Calculated properties

GeSb4STe6 (P-3m1); r2SCAN+rVV10 (remark: without LO-TO splitting); highest phonon wavenumber at q = 0 (without LO–TO splitting) 218 1/cm
Sc2CdSi2 (No. 127); HSE06 (remark: without LO-TO splitting); highest phonon wavenumber at q = 0 (without LO–TO splitting) 458 1/cm
Mo3Al2 (P4/mbm); PET-MAD-S 1.6 (machine-learned potential) (remark: without LO-TO splitting); highest phonon wavenumber at q = 0 (without LO–TO splitting) 528 1/cm
La2Fe2Al2C (No. 12), +1.6% biaxial strain in the (001) plane; r2SCAN (remark: without LO-TO splitting); highest phonon wavenumber at q = 0 (without LO–TO splitting) 838 1/cm
Zr5Sn (No. 65); HSE06 (remark: without LO-TO splitting); highest phonon wavenumber at q = 0 (without LO–TO splitting) 203 1/cm
Cs2CuAuBr6 (No. 139); PBEsol (remark: without LO-TO splitting); highest phonon wavenumber at q = 0 (without LO–TO splitting) 296 1/cm
Cd2HgSeTe2 (No. 8); r2SCAN (remark: without LO-TO splitting); highest phonon wavenumber at q = 0 (without LO–TO splitting) 173 1/cm
MgCdZn2O4 (No. 65); SevenNet-0 (machine-learned potential) (remark: without LO-TO splitting); highest phonon wavenumber at q = 0 (without LO–TO splitting) 528 1/cm
BaNiSn3 (I4mm), -2% biaxial strain in the (001) plane; PET-OMAD-S (machine-learned potential) (remark: without LO-TO splitting); highest phonon wavenumber at q = 0 (without LO–TO splitting) 207 1/cm
Ca2Cu2PAs (No. 187), +0.8% uniaxial strain along [1-100]; r2SCAN (remark: without LO-TO splitting); highest phonon wavenumber at q = 0 (without LO–TO splitting) 267 1/cm
HfPd2 (I4/mmm); N12 (remark: without LO-TO splitting); highest phonon wavenumber at q = 0 (without LO–TO splitting) 186 1/cm
GeSb2Se4 (No. 166), at 0.5 GPa; rVV10 (remark: without LO-TO splitting); highest phonon wavenumber at q = 0 (without LO–TO splitting) 194 1/cm
HfIr2Ga (No. 139); MACE-MPA-0 (machine-learned potential) (remark: without LO-TO splitting); highest phonon wavenumber at q = 0 (without LO–TO splitting) 181 1/cm
Cs2Ag2ThS4 (No. 12); PET-OMat-S (machine-learned potential) (remark: without LO-TO splitting); highest phonon wavenumber at q = 0 (without LO–TO splitting) 275 1/cm
ZrRhAs (No. 216); r2SCAN (remark: without LO-TO splitting); highest phonon wavenumber at q = 0 (without LO–TO splitting) 222 1/cm
Mn4Fe2GeSi (P-4m2), at 16 GPa; PBEsol (remark: without LO-TO splitting); highest phonon wavenumber at q = 0 (without LO–TO splitting) 410 1/cm